DFT results

[r²SCAN+U] F6Ni2Pb [Fm-3m]: magnetic moment per atom = 0.00 Bohr magnetons per atom
[r²SCAN+U] F7NiRh [P-1]: atomic volume = 14.6 Å³ per atom